First-principles data

PBEsol run on B2Al5As4Bi3 (space group R3m), lattice parameters set to B2Al5As4Sb3 values finished: calculated energy gap = 0.00 eV
PBEsol run on Sc2GeS4 (space group C2/m) finished: direction-averaged hole mass mh (harmonic mean) = 0.659 m_e
optB86b-vdW run on PtMnSe3S (space group Pm), collinear up-up-down state finished: net magnetization = 0.15 μB per atom
PBEsol run on Ni3Ag5 (space group Cmmm), spins ferromagnetic finished: cell volume per atom = 14.3 A^3/atom
PBEsol+DMFT run on CaYCo2Ga (space group Imm2) finished: max. long-lived d moment (PM state) = 0.303 μB, largest instantaneous d-shell magnetic moment = 1.435 μB, m*/m_band = 1.436
LDA run on cobalt boride Co2B (space group I4/mcm), spin-restricted finished: near-Fermi-level density of states (DOS, window half-width ≈ 0.4 eV) = 1.559 states/eV per atom
LDA run on Hg2Ge2PAs3 (space group Pc) (remark: doubtful: it includes the strain energy of another functional's geometry) finished: E_form = 0.01 eV atom⁻¹
MS-B86bl run on Ca-Mg compound Ca3Mg (space group Cmcm), under uniaxial strain of +1.5% in the [001] direction, other dimensions fixed finished: near-Fermi-level density of states (DOS, window half-width ≈ 0.2 eV) = 1.119 states/eV per atom
r2SCAN run on ScGaSi2 (space group P-3m1) finished: D_calc = 4.001 g/cm^3, avg. NN distance rNN = 2.526 Å, a-axis length = 4.123 Å, cell length c = 9.636 Å, mean distance d_avg of the 4 nearest atoms from the Ga site = 2.443 Å
r2SCAN+D3(BJ) run on ReMo2SSe5 (space group Cm), external pressure of 4 GPa finished: first-shell Se bond distance (max.) = 2.526 Å, relative volume change = -6.578 %
r2SCAN+D3(BJ) run on CH8N4O4Te (space group P-1) finished: cell volume per atom = 9.2 A^3/atom
PBEsol run on In-Ni compound InNi5 (space group P-62m) finished: D_calc = 9.568 g/cm^3, avg. NN distance rNN = 2.487 Å, a-axis length = 4.459 Å, cell length c = 4.116 Å, mean distance d_avg of the 12 nearest atoms from the In site = 2.604 Å